First-principles data

Crystal & Symmetry & System & Method & Valence band maximum below the vacuum level [eV] \\
\hline
tetragonal CaTiO3 & I4/mcm & (100) surface & r²SCAN & 6.55 \\
zinc blende BeTe & - & (110) slab & r²SCAN & 5.49 \\
KNaSO4 & P3m1 & (11-20) surface & r²SCAN & 6.36 \\
LiAgGaF$_5$ & C2/c, #15 & (110) slab & r²SCAN & 6.98 \\
Sr$_4$RuNbO$_8$ & Cmmm, #65 & (010) slab & r²SCAN & 1.87 \\
CuAl3P2Se2 & P-4m2 & (001) surface & r²SCAN & 6.09 \\
LiAgO & I4/mmm, #139 & (110) slab & r²SCAN & 4.49 \\
LiMnO4·3H2O & P63mc & (10-10) surface, no spin & r2SCAN+rVV10 & 8.10 \\
Ga(SH)S & Pna21 & (210) surface & r²SCAN & 6.38 \\
AgAlGeTe4 & I-4 & (100) surface & r²SCAN & 4.93 \\
BaRu$_2$O$_6$ & P$\bar{3}$1m, #162 & (10$\bar{1}$1) slab & r²SCAN & 5.39 \\
TlGeS$_2$ & Pnma, #62 & (001) slab & r2SCAN+rVV10 & 5.31 \\
Mn(BF$_4$)$_2$ & Pnma, #62 & (001) slab & r2SCAN+U & 9.06 \\
GeAsSe & C2/m, #12 & (100) slab & r2SCAN+rVV10 & 4.97 \\
Ca$_2$H$_3$Cl & P$\bar{3}$m1, #164 & (10$\bar{1}$1) slab & r²SCAN & 3.99 \\
V4O7 & P-1 & (112) surface & r²SCAN & 5.19 \\